- thermal atomic layer deposition of copper on Cu(111) from Cu(dmap)2 and H<sub>2</sub>O<sub>2</sub>, dosed in that order, doses: 10 Pa for 2 s then 100 Pa for 10 s, with 5 s purges, dmap: 1-dimethylamino-2-propoxide: a mean-field microkinetic model on optB88-vdW//rev-vdW-DF2 (worse than guessing on published processes) (remark: this model missed its lab check; deposition by the precursor itself is probably false at low temperatures; the precursor already loosens a ligand as it lands; the model has no sink for the precursor's carbon, so any that stays limits growth; saturation is unsure, as dense layers rebuild the surface; unlimited, CVD-like growth from an endless supply of gas, with solid Cu3N (which is unstable to its elements at 300 °C, and so stands for an impure film) favoured) net growth per cycle of copper at a deposition temperature of 200 °C 8100 atoms/nm²